crystal	space group	case	theory	remark	result
unsaturated bond on a Ga atom bonded to three N atoms, close to the interface of SiO2 on the polar faces of Al0.25Ga0.75N	-	0.6 Å into the Al0.25Ga0.75N from interface 1, the metal face, (0001), of Al0.25Ga0.75N against SiO2, total charge 0, reaction: Ga• + H2 → Ga-H + H	RPBE + transition-state theory with a kT/h prefactor	one path at one site in one model; the H2 is bound to the site; the released atom ends up bonded, not free; not checked against measurements	log₁₀ of the forward reaction rate (s⁻¹) including zero-point energy at 125 °C -1.4; log₁₀ of the forward reaction rate (s⁻¹) including zero-point energy at 400 °C 4.7; log10(k_reverse [s⁻¹]) at 125 °C, incl. ZPE 2.2; log10(k_reverse [s⁻¹]) at 400 °C, incl. ZPE 6.8
vacant O site in amorphous In–Ga–Zn oxide (In:Ga:Zn = 5:1:3)	-	168-atom supercell, sample 3, EF at the CBM, referenced to ½O2	HISS	a learned potential made the glass; not checked against measurements	formation energy of the most stable site plus percolation barrier for migration, charge +2 4.12 eV
lone Cu adatom on the Mg-alloyed W(110) surface, with Mg in 25% of top-layer sites	-	-	r2SCAN+rVV10	the added element's arrangement is assumed	shortest distance to an W atom at the transition state of the lowest-barrier hop 2.35 Å; saddle-point height over the outermost atom of the clean surface, lowest-energy hopping path 1.45 Å; QTAIM (Bader) charge at the saddle point of the lowest-barrier hop -0.38 e; magnitude of the adatom's Hirshfeld spin moment at the transition state of the lowest-barrier hop 0.00 Bohr magnetons
La_Zr–V_O pair at the 180° domain wall lying in the (100) plane of the polar o-phase (Pca2₁) of ZrO2	-	with the tetragonal pattern reversed and the polar layers in register, charge +1, defect at (0, 0, 0) and (0.25, -0.25, 0.25) of the non-polar parent's cell, 3-fold O site, one defect per 51 Å² of wall	r2SCAN on r2SCAN+rVV10 geometries	not checked against measurements; the wall slides freely from some places; uncorrected for its images' field, which can attract the wall	defect–wall interaction energy, with attraction counted as positive 1.432 eV
uncovered Cu(111) substrate	-	one impact of a neutral 25 eV Ar atom, incident along the normal, on a line that passes 0.71 Å from Cu at the top and 1.90 Å from Cu at the top, slab at 0 K, at the moment of the greatest force on the projectile	r2SCAN+rVV10 on r2SCAN geometries	not checked against measurements; one trajectory, not a mean	potential energy change ΔE_pot from the resting slab and far-off projectile 13.66 eV
β-Si3N4(0001) with NH2 and NH coverages of 6.0 and 6.0 nm⁻²	-	band of the wag of SiH2 bonded to I and N (one mode per cell) at the reacting site after the step N-H* + SiH2I2 → N-SiH2I* + HI, cell area 1.5 nm²	PBEsol	not checked against measurements; the product may have lower forms; rough, from few k-points	sum of the two in-plane components of the infrared intensity per cell 230 km/mol
one adsorbed Rh atom at a B-type step (triangular microfacet) of Rh(111) with an alternating Rh–In step edge	-	-	transition-state theory on r2SCAN+rVV10 with PBEsol's prefactor	this method missed its lab check on barriers; the adatom is metastable, as it's lower once it enters or rearranges the surface; the slab's magnetism may be an artefact; the added element's arrangement is assumed	hop frequency per pathway on the terrace at 25 °C 9.4e+08 s⁻¹; hop frequency per pathway on the terrace at 100 °C 4.4e+09 s⁻¹; hop frequency per pathway on the terrace at 250 °C 2.6e+10 s⁻¹; hop frequency per pathway on the terrace at 400 °C 7e+10 s⁻¹
gaseous Ta(OMe)5	-	name: pentamethoxotantalum	ωB97M-V//ωB97X-D3(BJ)	-	cation energy change on optimisation from the neutral molecule's geometry -1.37 eV
interstitial oxygen near the interface between amorphous Al2O3 and the underlying amorphous InGaZn4O7	-	0.3 Å into the amorphous Al2O3 from interface 2, bonded to 1 Al + 1 O at charge 0, bonded to 2 Al + 1 Ga at charge -2, Fermi level at the VBM of amorphous InGaZn4O7, against O2 molecules	HISS	one site in one model; not checked against measurements	ΔHf (q = 0) 0.59 eV
gas-phase dissociative ionization e⁻ + SnMe3(SiH3) → SnMe3 + SiH3⁺ + 2 e⁻	-	-	r2SCAN-D4//ωB97X-D3(BJ)	not checked against measurements	0 K thermochemical threshold energy 11.00 eV
Si(100)-(2×1):H with one H per dimer atom	-	bis(2,4-dimethylpentadienyl)ruthenium adsorbed, 1.18 nm² supercell, gas pressure 10 Pa	transition-state theory on rev-vdW-DF2//r2SCAN+rVV10	not checked against measurements; crowded by its periodic images	log10 θeq of the intact molecule at 250 °C, neglecting reactions -8.7
Ba:Hf0.5Zr0.5O2 in the antipolar Pbca phase, 6.25 cation% Ba, with compensating V_O on 3.12% of O sites	-	no applied stress, one SQS realization with cell contents Hf15Zr15Ba2O62	HSE06 on r2SCAN+rVV10 geometries	not checked against measurements	relative energy (polar Pca2_1 phase = 0) -20.5 meV per formula unit
Ir(111)-(2×2)-O (θ = 1/4, fcc sites)	-	C atom (in C9H15Pt; bonded to H, 2 C and Pt, and to Ir of the surface) of the adsorbed product of the step Pt(MeCp)Me3 → C9H15Pt* + H* (Pt(MeCp)Me3 dissociates at a C-H bond of the ring's methyl), coverage = 0.98/nm2	RPBE ΔSCF on r2SCAN+rVV10 geometries	not checked against measurements; the product may have lower forms	core-level C 1s binding-energy shift (relative to C bonded to H, 2 C and Pt in gaseous Pt(MeCp)Me3, 1.43, 1.43 and 2.33 Å from its heavy neighbours, after adding the adsorbate-free surface's work function) -0.08 eV
P at the (20-21)[1-210] symmetric tilt grain boundary in hcp Ru	-	substituting for Ru 2.2 Å from the boundary plane, one solute atom per 0.72 nm²	r2SCAN	this method missed its lab check	solute segregation energy, referenced to a substitutional site in bulk Ru (negative values favour segregation) -0.31 eV
F_O in low-density a-InGaZnO4 (5.24 g/cm³)	-	n-type limit (EF at the CBM), chemical potentials set by ½F2 and ½O2, original first shell of the O site: Zn at 2.00 Å, In at 2.04 and 2.05 Å	r2SCAN	a learned potential made the glass; not checked against measurements; one site in one model; in a larger cell the conduction band may take its electrons	charged-state formation energy (q = -1) 0.08 eV
cleavage of the Ge–H bond in the Ge(SiH3)(OH)2–H cluster model of SiGe by HF2⁻ in aqueous solution	-	microsolvated by 3 extra waters, 1 mol/L etchant, associative route	LC-ωPBE-D3(BJ)/SMD//B3LYP-D4	this method missed its lab check	G(reactant complex) − G(separated reactants) at 25 °C 23.6 kJ mol⁻¹; Gibbs free energy of the first transition state (Ge-F bond formation and H transfer) relative to the separated reactants at 25 °C 54.3 kJ mol⁻¹; free energy of the adduct intermediate relative to the isolated reactants at 25 °C 42.3 kJ mol⁻¹; ΔG(TS2, Ge–H cleavage + H transfer) vs. separated reactants at 25 °C 118.0 kJ mol⁻¹; Gibbs free energy of the product complex relative to the separated reactants at 25 °C -7.4 kJ mol⁻¹
adsorbate-free Mo (110) facet	-	C atom (bonded to H, 2 C and Zr; one of 5 alike) of intact adsorbed ZrCp(NMe2)3, coverage = 0.89/nm2	r2SCAN on r2SCAN+rVV10 geometries	-	Bader charge on C in the ground state -0.17 e; full span of initial-state C 1s XPS shifts within the set of like atoms (highest − lowest) 0.10 eV
Ru2Al3	I4/mmm	-	RPBE	not checked against measurements	aa component of the squared intraband plasma frequency, (ħω_p,aa)² 21.8 eV²; ħ²ω_p² (Drude, E ∥ c) 8.22 eV²
bare (-111) surface of monoclinic ZrO2	-	C atom (bonded to 3 H and C; one of 2 alike) of intact adsorbed Ru(EtCp)2, coverage = 0.75/nm2	r2SCAN ΔSCF on r2SCAN+rVV10 geometries	not checked against measurements	core-level C 1s binding-energy shift (relative to C bonded to 3 H and C in gaseous Ru(EtCp)2) -0.23 eV; initial-state part of the C 1s shift (relative to C bonded to 3 H and C in gaseous Ru(EtCp)2) 0.79 eV; final-state (screening) part of the C 1s shift (relative to C bonded to 3 H and C in gaseous Ru(EtCp)2) -1.02 eV
gaseous AgMe	-	name: methylsilver	binary-encounter-Bethe (BEB) theory on Hartree-Fock orbitals with an ωB97M-V threshold	not checked against measurements; Hartree-Fock's electronic state may differ from DFT's	total electron ionization cross section at 70 eV 8.41 Å²; total electron ionization cross section at 100 eV 8.31 Å²; total electron ionization cross section at 200 eV 6.88 Å²; total electron ionization cross section at 500 eV 4.22 Å²; total electron ionization cross section at 1000 eV 2.61 Å²
one rhenium atom on free-standing monolayer 1H-MoS2 with oxygen in place of one sulfur of the upper face	-	where the adatom comes to rest after approaching the upper face	r2SCAN+rVV10	-	QB(Re) 0.68 e; μ_Re (Hirshfeld) 0.70 Bohr magnetons; net spin moment 1 Bohr magnetons; distance of closest approach between Re and O atoms 2.03 Å; distance of closest approach between Re and S atoms 2.21 Å; distance of closest approach between Re and Mo atoms 2.64 Å
Pt	Fm-3m	Ta_Pt at the (111) CTB	r2SCAN	-	Bader charge on Ta at the site closest to the fault plane 1.92 e; nearest-neighbour distance of Ta at the site closest to the fault plane 2.751 Å; QTAIM charge of Ta at a site remote from the fault 1.92 e; shortest bond length of Ta in the bulk-like region away from the fault 2.746 Å; ΔV_rel at a site remote from the fault plane 1.5 Å3
the aqueous equilibrium [Sn(OH)4(H2O)2] + NH2OH ⇌ [Sn(NH2OH)(OH)4(H2O)] + H2O	-	ligand, in any protonation state: hydroxylamine	r2SCAN-D4/SMD//B3LYP-D4 with 12 explicit outer waters	not checked against measurements, and ωB97M-V/SMD's mean absolute error on binding constants is 1.8 log units	base-10 logarithm of the equilibrium constant at 25 °C 0.0
zincite (ZnO)	-	magnesium substitutional on zinc, charge 0, C3v symmetry, local vibrational mode: the 2nd highest of 2, in a phonon gap	r2SCAN	its lab check passed, but had no case like this	harmonic vibrational wavenumber 307 cm^-1; harmonic frequency with ²⁶Mg replacing ²⁴Mg at the defect's Mg site 303 cm^-1